According to r2SCAN with spin–orbit coupling, ordered In1.5Ga0.5F3 (space group Fmmm) (remark: The undoped crystal's own electrons and holes change the coefficient by 10 μV/K or more up to 10¹⁸ per cm³ at 900 K, and the second set's often at heavier doping and lower temperature too. Those values hang on the gap, and on giving electrons and holes the same relaxation time. r2SCAN usually makes a gap too narrow. HSE06 gives these bands a gap of 1.83 eV) has a undoped conductivity over relaxation time (a, 900 K) of 0.012 ×10¹⁸ per Ω m s, a undoped conductivity over relaxation time (b, 900 K) of 0.0019 ×10¹⁸ per Ω m s and a undoped conductivity over relaxation time (c, 900 K) of 0.0011 ×10¹⁸ per Ω m s.